ZnKP (P6₃/mmc), K vacancy (v_K) diffusion, ion charge: 1, path: the easiest by r2SCAN on a learned potential's paths => Em 0.70 eV
zincblende gallium phosphide (F4̄3m), diffusion of interstitial Ge, +2 charge state by DFT-HSE06 => migration energy (Em) for three-dimensional transport 1.32 eV
c-boron nitride, N vacancy (v_N) diffusion, ion charge: -3, path: the easiest by r2SCAN on a learned potential's paths => Em 5.31 eV
Si, V migration by the interstitial mechanism, diamond-cubic, charge +2, unpaired electrons: 3 by RPA+ on r2SCAN's orbitals => migration energy barrier for 3D percolation 1.64 eV